{"compound": "bare W(110)", "system": "MoO2Cl2 adsorbed on a full inhibitor layer of 3-hexyne (bound by hexyne → C6H9* + ½ H2; 3.4 per nm²), less one molecule per cell,, 1.48 nm² cell", "method": "transition-state theory on rev-vdW-DF2//r²SCAN+rVV10", "remark": "not checked against measurements; with estimated vibrations", "Arrhenius activation energy E_a,des for desorption of the intact molecule, T = 400 °C [eV]": 4.14, "base-10 logarithm of the rate constant for desorption of the intact molecule in s⁻¹ at 250 °C": -21.9, "base-10 logarithm of the rate constant for desorption of the intact molecule in s⁻¹ at 400 °C": -13.0, "base-10 logarithm of the rate constant for desorption of the intact molecule in s⁻¹ at 550 °C": -7.4}
{"compound": "non-crystalline SiO2 with 4.1 surface OH groups per square nanometer", "system": "trimethylindium adsorbed on a full inhibitor layer of (dimethylamino)trimethylsilane (bound by SiMe3(NMe2) + H* → SiC3H9* + C2H7N; 2.8 per nm²), less one molecule per cell,, slab cell with a surface area of 1.45 nm²", "method": "transition-state theory on r²SCAN+rVV10", "remark": "not checked against measurements; one patch of a glass that a learned potential made; the slab has a lower form; with estimated vibrations", "Arrhenius activation energy E_a,des for desorption of the intact molecule, T = 250 °C [eV]": 0.70, "log10 of the frequency factor for molecular desorption in s⁻¹ at 250 °C": 19.2, "base-10 logarithm of the rate constant for desorption of the intact molecule in s⁻¹ at 150 °C": 10.8, "base-10 logarithm of the rate constant for desorption of the intact molecule in s⁻¹ at 250 °C": 12.4}
{"compound": "amorphous HfO2 with 6.7 OH per nm²", "system": "HfCl4 adsorbed on a full inhibitor layer of CF3COOH (bound by CF3COOH + OH* → C2O2F3* + H2O; 4.2 per nm²), less one molecule per cell,, 1.19 nm² cell", "method": "transition-state theory on optB88-vdW//r²SCAN+rVV10", "remark": "not checked against measurements; one patch of a glass that a learned potential made; with estimated vibrations", "Arrhenius activation energy E_a,des for desorption of the intact molecule, T = 250 °C [eV]": 0.81, "base-10 logarithm of the rate constant for desorption of the intact molecule in s⁻¹ at 150 °C": 8.6, "base-10 logarithm of the rate constant for desorption of the intact molecule in s⁻¹ at 250 °C": 10.4, "base-10 logarithm of the rate constant for desorption of the intact molecule in s⁻¹ at 350 °C": 11.7}
{"compound": "amorphous Si3N4 with 4.3 NH2 and 4.3 NH per nm²", "system": "(cyclopentadienyl)tris(dimethylamido)hafnium adsorbed on a full inhibitor layer of butyltrihydroxysilane (bound by Si(nBu)(OH)3 + NH2* → SiC4H11O3* + NH3; 3.4 per nm²), less one molecule per cell,, 1.16 nm² cell", "method": "transition-state theory on ωB97M-V//r²SCAN+rVV10", "remark": "not checked against measurements; one patch of a glass that a learned potential made; the reference layer relaxed to a lower form; the slab has a lower form; with estimated vibrations", "Arrhenius activation energy E_a,des for desorption of the intact molecule, T = 250 °C [eV]": 1.11, "base-10 logarithm of the rate constant for desorption of the intact molecule in s⁻¹ at 150 °C": 5.8, "base-10 logarithm of the rate constant for desorption of the intact molecule in s⁻¹ at 250 °C": 8.4, "base-10 logarithm of the rate constant for desorption of the intact molecule in s⁻¹ at 350 °C": 10.1}